First-principles data

We ran r²SCAN+rVV10 on amorphous Si76Sr14Al5B5 oxide (remark: a learned potential made the glass) and found that its average BEC of Al is 2.64 e, its average BEC of B is 2.22 e, its average BEC of O is -1.65 e, its average BEC of Si is 3.16 e and its average BEC of Sr is 2.42 e.
We ran r²SCAN+rVV10 on glassy Hf-Lu-O-N (cation ratio Hf:Lu = 70:30, N/(N+O) = 0.5) (remark: a learned potential made the glass) and found that its cv (harmonic, 500 K) is 0.279 kJ/(kg K) and its cv (harmonic, 600 K) is 0.287 kJ/(kg K).